First-principles data

compound; system; functional; remark; core-level Hf 4f7/2 binding-energy shift (relative to the substrate's own line) [eV]
a-HfO2 with F coverage of 6.7 nm⁻²; "surface Hf atom (bonded to 5 O and F, and to F of the adsorbate; 3.1 Å below the adsorbate-free surface's top heavy atom) beside intact adsorbed BF3, adsorption density 0.84 nm⁻²"; PBEsol ΔSCF on r2SCAN+rVV10 geometries; "its lab check passed, but had no case like this; one small patch, and a learned potential made the glass; the surface is metastable, as it has a lower form; less sure for a transition metal in a compound"; 0.84